Simulation summary

compound; symmetry; case; functional; calculated maximum gap around the Fermi energy [eV]; calculated gap between the highest occupied and lowest unoccupied levels [eV]; experimental value
CoAsO4; No. 74; Sn substituting for As, sublattice concentration 1/4; WC; 0.970; 0.000; -
K2Y4Cu4Se9; No. 12; neutral Se interstitial, 38-atom host supercell; HSEsol; 1.877; 1.877; -
La2S3; C2/m; neutral S interstitial, 30-atom cell; DFT-LDA; 1.684; 1.684; undoped La2S3 (phase not stated): band gap = 2.7 eV
TlSnBr3; No. 161; In substituting for Tl, sublattice concentration 1/6; DFT (PBEsol); 1.348; 1.348; -